Computed values

## Cd2SSe (I212121), -2% biaxial strain in the (001) plane
PET-OMat-S (machine-learned potential) results
strain energy Es: 3.343 meV per atom
average in-plane normal stress (+ tensile, − compressive): -0.960 GPa

## tetragonal AuSn₂ (I4/mmm), -2.4% (001) biaxial strain
DFT-PBE results
strain energy Es: 7.312 meV per atom
average in-plane normal stress (+ tensile, − compressive): -1.964 GPa

## WMoS4 (P-6m2), +2% uniaxial strain along [1-100], other dimensions held
GFN1-xTB (tight binding) results
remark: doubtful: it relaxed to a cell whose proportions differ from the given one's by over 8%
strain energy Es: 3.672 meV per atom
σ (uniaxial, tension positive): 3.318 GPa

## PbSb2O6-type strontium metaantimonate (P-31m), +1.5% (0001) biaxial strain
DFT-PBE results
strain energy Es: 5.279 meV per atom
average in-plane normal stress (+ tensile, − compressive): 3.867 GPa

## monoclinic ordered Ge₀.₇₅Si₀.₂₅O₂ (P2/m), +0.8% axial strain in the [001] direction
DFT-PBE results
strain energy Es: 0.307 meV per atom
σ (uniaxial, tension positive): 1.575 GPa

## orthorhombic AgCuAl₂ (Pmm2), +4.5% [001] uniaxial strain, lateral dimensions fixed
MACE-MPA-0 (machine-learned potential) results
strain energy Es: 9.915 meV per atom
σ (uniaxial, tension positive): 4.048 GPa

## tetragonal ordered Hf₀.₂₅Zr₀.₇₅O₂ (P-4m2), -2% axial strain in the [001] direction
DFT-PBE results
strain energy Es: 3.970 meV per atom
σ (uniaxial, tension positive): -5.528 GPa

## tetragonal NaBiS₂ (sodium bismuth sulfide) (I4₁/amd), +2.4% axial strain in the [100] direction
MACE-MPA-0 (machine-learned potential) results
strain energy Es: 4.254 meV per atom
σ (uniaxial, tension positive): 2.275 GPa

## beta-gallium(II) selenide (P6₃/mmc), -2.4% (0001) biaxial strain
CHGNet 0.3.0+D3(BJ) (machine-learned potential) results
strain energy Es: 7.132 meV per atom
average in-plane normal stress (+ tensile, − compressive): -1.722 GPa

## SnSb2Te4 (R-3m), -1.6% biaxial strain in the (0001) plane
rev-vdW-DF2 results
strain energy Es: 3.583 meV per atom
average in-plane normal stress (+ tensile, − compressive): -1.109 GPa

## tetragonal TaWC₂ (P4/mmm), +1.2% (100) biaxial strain
CHGNet 0.3.0 (machine-learned potential) results
strain energy Es: 1.429 meV per atom
average in-plane normal stress (+ tensile, − compressive): 1.820 GPa

## tetragonal W₅Mo₂ (I4/mmm), +1.2% (001) biaxial strain
PET-MAD-S 1.6 (machine-learned potential) results
strain energy Es: 5.586 meV per atom
average in-plane normal stress (+ tensile, − compressive): 4.662 GPa

## Fe2Pt3 (R-3m), -1% biaxial strain in the (0001) plane
EAM (force field) results
strain energy Es: 3.033 meV per atom
average in-plane normal stress (+ tensile, − compressive): -3.591 GPa

## NbWMo₂S₅Se₃, free-standing 2D crystal, strained +2% along both in-plane axes
PET-OMAD-S (machine-learned potential) results
strain energy Es: 10.56 meV per atom
mean in-plane 2D stress (positive = tensile): 2.714 N/m

## Ba2Zr6BCl17 (I4/m), +2.4% biaxial strain in the (110) plane
PET-MAD-S 1.6 (machine-learned potential) results
strain energy Es: 4.250 meV per atom
average in-plane normal stress (+ tensile, − compressive): 1.042 GPa

## orthorhombic Ag₃Cu₃Sn₂ (Pmm2), -1% (001) biaxial strain
PET-OMAD-S (machine-learned potential) results
strain energy Es: 1.081 meV per atom
average in-plane normal stress (+ tensile, − compressive): -1.340 GPa